- homogeneous gas reaction in which WHF5 and BH3 swap ligands to yield WH2F4 and BH2F: ωB97M-V//ωB97X-D3(BJ) (remark: not checked against measurements) ΔH_rxn at 298 K -61.6 kJ mol⁻¹, Gibbs free energy of reaction at 100 °C and 1 bar -63.7 kJ mol⁻¹, Gibbs free energy of reaction at 200 °C and 1 bar -64.3 kJ mol⁻¹, Gibbs free energy of reaction at 300 °C and 1 bar -64.9 kJ mol⁻¹, Gibbs free energy of reaction at 400 °C and 1 bar -65.4 kJ mol⁻¹